Computed values

## ordered Mg0.5Zn0.5S0.25Se0.75 (Pm, monoclinic)
HSE06@PBE results
theoretical band gap: 2.8 eV

## ordered Mg0.5Zn0.5O (Pmn21, orthorhombic)
PBE results
mean atomic volume: 12 Å3/atom

## TaSe2, two-dimensional structure, uniaxially strained in-plane by +2%, normal to a shortest lattice vector, remaining dimensions unchanged
PBE results
vacuum work function: 5.4 eV

## HgTiO3 (R-3c, rhombohedral), -2% [1-100] uniaxial strain
PET-MAD-S 1.6 (machine-learned potential) results
E_strained − E_unstrained: 3.446 meV atom⁻¹
longitudinal stress in uniaxial tension (+) or compression (−): -4.820 GPa

## Cd4TeO7 (F-43m, cubic)
SevenNet-l3i5 (machine-learned potential) results
formation energy: -0.9 eV/atom

## Zn6S4TeSe (R3, rhombohedral)
Stillinger-Weber (force field) results
mean atomic volume: 22 Å3/atom

## Cs2YAgF6 (Fm-3m, cubic), (110) in-plane biaxial strain of +4.5%
HSE06@PBE results
theoretical minimum vertical band gap: 5.529 eV

## ordered Sc0.4In0.2Al0.4N (C2/c, monoclinic)
r2SCAN results
formation energy: -1.3 eV/atom